DFT results

## C vacancy near the interface of SiO2 on 4H-SiC(11-20), in 4H-SiC, 5.3 Å from interface 2, site coordinated by 4 Si
DFT-r2SCAN results
remark: one site in one model; the same calculation in HSE06 missed its lab check
trap energy E$_{T}$ − E$_{V}$ for the +2/+1 transition, with E$_{V}$ of 4H-SiC: 1.12 eV
trap energy E$_{T}$ − E$_{V}$ for the +1/0 transition, with E$_{V}$ of 4H-SiC: 1.31 eV
trap energy E$_{T}$ − E$_{V}$ for the 0/-2 transition, with E$_{V}$ of 4H-SiC: 2.35 eV